DFT results

Crystal	Symmetry	System	Theory	Remark	ΔE_sub [eV]
cubic CuAu3	Pm-3m, cubic	Ag-for-Au substitution, 1 in 24	DFT (PBEsol)	-	0.01
W3MoGe2Si6	C2/m	As substituting for Si (next to 3 Mo, 5 Si and 2 W), 1 in 18	OFR2	doubtful: it includes the strain energy of another functional's geometry	1.02
trigonal W3NbSe5Te3	P3m1, trigonal	N-for-Se substitution (site 3 of 5), 1 in 15	rVV10	-	1.09
tetragonal PtTiO4	I4_1md, tetragonal	P-for-O substitution (next to 2 Pt and 1 Ti), 1 in 24	optB86b-vdW	doubtful: it includes the strain energy of another functional's geometry	3.54
monoclinic HPbSeBr	C2/m, monoclinic	S-for-Br substitution, 1 in 6	r2SCAN+rVV10	-	2.20
cubic AlPt3	Pm-3m, cubic	Mo-for-Al substitution, 1 in 8	DFT (PBEsol)	doubtful	1.44
D022 Al3V	-	Li-for-vanadium substitution, 1 in 9	PET-MAD-S 1.6 (machine-learned potential)	-	1.41
cubic YLaMg4	F-43m, cubic	Hf-for-Y substitution, 1 in 8	DFT (PBEsol)	-	1.47
Ti2Rh2CoCuAl2	P-4m2	Pb substituting for Al, 1 in 8	r2SCAN meta-GGA	-	2.25
LiNbO3-type ZnGeO3	R3c	Mn substituting for Zn, 1 in 8	SOGGA	doubtful: it includes the strain energy of another functional's geometry	0.47
Cs2Hg3Sn2S8	P-1	Ga substituting for Hg (3-fold site), 1 in 6	HSE06 hybrid DFT	doubtful: it includes the strain energy of another functional's geometry	-0.23
orthorhombic Li2SO4	Cmcm, orthorhombic	N-for-O substitution (2-fold site), 1 in 24	DFT (PBEsol)	-	5.01
rhombohedral NbTaCN	R-3m, rhombohedral	Bi-for-Nb substitution, 1 in 8	DFT (PBEsol)	-	6.68
triclinic Pt5Se8Te2	P-1, triclinic	Sb-for-Se substitution (site 1 of 4), 1 in 16	HSE06+D3(BJ)	-	-0.16
monoclinic IrTiZr	C2/m, monoclinic	Hf-for-Zr substitution, 1 in 12	r2SCAN meta-GGA	-	0.01
tetragonal ZnHgSe2	P-4m2, tetragonal	As-for-Se substitution, 1 in 16	HSE06 hybrid DFT	doubtful: it includes the strain energy of another functional's geometry	1.99